Simulation summary

## I4/mmm Ba2PbO4(001) on I-43m Ca4Al6O13(100)
r2SCAN+rVV10 results
work per unit area to separate the interface into two free surfaces: 1.16 J/m²
minimum distance across the interface d_min: 1.78 angstrom
potential step due to the interface dipole: -0.967 eV

## cubic Si (100)/orthorhombic GeSe (100) interface, lattice match 3
r2SCAN+rVV10 results
work per unit area to separate the interface into two free surfaces: 0.943 J/m²
minimum distance across the interface d_min: 2.38 angstrom
potential step due to the interface dipole: 0.424 eV

## cubic GaP (111)B/trigonal AgScSe₂ (101̄0) interface
r2SCAN+rVV10 results
work per unit area to separate the interface into two free surfaces: 0.869 J/m²
minimum distance across the interface d_min: 2.25 angstrom

## hexagonal MoS₂ (0001)/M'-GdTaO₄ (001) interface
r2SCAN+rVV10 results
work per unit area to separate the interface into two free surfaces: 0.349 J/m²
minimum distance across the interface d_min: 2.96 angstrom
potential step due to the interface dipole: -0.146 eV

## I41/amd TiO2(112) on P4/nmm BiOF(001)
r2SCAN+rVV10 results
work per unit area to separate the interface into two free surfaces: 1.30 J/m²
minimum distance across the interface d_min: 1.96 angstrom
potential step due to the interface dipole: 1.34 eV

## P-3m1 MgI2(0001) on P-3m1 SrZn2As2(0001), fit 2
r2SCAN+rVV10 results
work per unit area to separate the interface into two free surfaces: 0.238 J/m²
minimum distance across the interface d_min: 3.42 angstrom
potential step due to the interface dipole: -0.387 eV

## Im-3m W(100) on Fm-3m HfN(100)
r2SCAN+rVV10 results
work per unit area to separate the interface into two free surfaces: 6.60 J/m²
minimum distance across the interface d_min: 2.17 angstrom
ΔΦ (W relative to HfN): 2.02 eV

## BeO (112̄0) (wurtzite structure)/V (110) interface
r2SCAN+rVV10 results
remark: this method failed a lab check: a work of adhesion's change between two substrates
reversible work per unit area to separate the interface into two free surfaces: 1.30 J/m²
Wad (capped at 2γ_metal): 1.30 J/m²
contact angle: 124 deg

## hexagonal Be (101̄0)/orthorhombic Mg₂SiO₄ (100) interface
r2SCAN+rVV10 results
remark: this method failed a lab check: work of separation
work per unit area to separate the interface into two free surfaces: 1.02 J/m²

## δ-NbN (100)/tetragonal Ti₅Si₄ (001) interface
r2SCAN+rVV10 results
work per unit area to separate the interface into two free surfaces: 2.59 J/m²
minimum distance across the interface d_min: 1.78 angstrom
ΔΦ (NbN relative to Ti₅Si₄): -0.995 eV

## orthorhombic Mo₂C (010)/hexagonal Ru₇B₃ (101̄0) interface
r2SCAN+rVV10 results
work per unit area to separate the interface into two free surfaces: 5.07 J/m²
minimum distance across the interface d_min: 2.00 angstrom
ΔΦ (Mo₂C relative to Ru₇B₃): -0.412 eV

## Im-3m Ta(110) on Pm-3m ScPt3(111), fit 4
r2SCAN+rVV10 results
work per unit area to separate the interface into two free surfaces: 4.92 J/m²
minimum distance across the interface d_min: 2.53 angstrom
ΔΦ (Ta relative to ScPt₃): -0.0950 eV